r2SCAN run on low-density amorphous InGaZnO4 (5.53 g/cm³), In atom (bonded to 5 O at 2.07 to 2.49 Å), defect-free quenched configuration #7 (remark: such values missed their lab check, which had only other elements; a learned potential made the glass) finished: ¹¹⁵In quadrupole coupling C_Q (eQV_zz/h) = 150 MHz, electric field gradient asymmetry parameter = 0.27